Calculations on triclinic Fe₈NiGa₃ (space group P1) (closely spaced dopants) with PBEsol yield a DOS near E_F (about ±0.4 eV) of 0.818 states/eV per atom, a spin polarisation in the vicinity of the Fermi level of -19.54 %, a net spin magnetization integrated over the cell of 35.38 μB and a largest local spin magnetic moment μ_spin of 2.335 μB.
With PBEsol, we obtain for the (010) surface of monoclinic Ga₃NAsSb (space group Cm) (5.7 Å slab) a computed energy gap of 0.50 eV.